Calculated properties

* amorphous In2O3 with one O atom replaced by Cl, oxygen position formerly bound to four indium atoms at 2.10, 2.18, 2.21 and 2.22 Å, Fermi level at the bottom of the conduction band, relative to half a molecule each of Cl2 and O2: HSE06 (relaxed in HSE06) (remark: a learned potential made the glass; not checked against measurements; one site in one model) formation energy in charge state +1 1.18 eV